Calculated properties

Crystal  System  Theory  Shortest O-Cu distance [Å]  Bader charge of the O solute [e]  Expansion normal to the boundary, relative to the clean one [Å]
O at the Σ5 (210)[001] symmetric tilt grain boundary in fcc Cu  interstitial, 7.0 solute atoms per nm²  r²SCAN  1.94  -1.09  0.30